Hf3NbO8 [P-4m2], +0.8% biaxial strain parallel to (110) by PET-MAD-S 1.6 (machine-learned potential) -> energy relative to the unstrained cell 1.749 meV/atom, mean in-plane stress, positive in tension 3.256 GPa
Pb6S3SeTe2 [C2/m], -0.5% biaxial strain parallel to (100) by PBE -> energy relative to the unstrained cell 0.425 meV/atom, mean in-plane stress, positive in tension -0.454 GPa
RbZn4As3 [P4/mmm], +1.6% uniaxial strain parallel to [110] by PBEsol -> energy relative to the unstrained cell 0.560 meV/atom, uniaxial stress, positive in tension 0.625 GPa
Al5InSb6 [P31m], +2% biaxial strain parallel to (0001) by PBE -> energy relative to the unstrained cell 8.046 meV/atom, mean in-plane stress, positive in tension 1.992 GPa
Se [P3121], +1.5% uniaxial strain along [0001] by LDA -> energy relative to the unstrained cell 1.208 meV/atom, uniaxial stress, positive in tension 1.107 GPa
clausthalite (lead selenide), +2% equibiaxial strain in (111), other strain components zero by PET-OMAD-S (machine-learned potential) -> energy relative to the unstrained cell 6.980 meV/atom, mean in-plane stress, positive in tension 1.885 GPa
ordered Al0.5In0.5N [R-3m], +0.75% uniaxial strain parallel to [0001] by LDA -> energy relative to the unstrained cell 0.750 meV/atom, uniaxial stress, positive in tension 3.418 GPa
ordered Ge0.1Si0.9 [Imm2], strained +6.75% in shear between [100] and [001] by GFN1-xTB (tight binding) -> energy relative to the unstrained cell 17.78 meV/atom, shear stress 3.772 GPa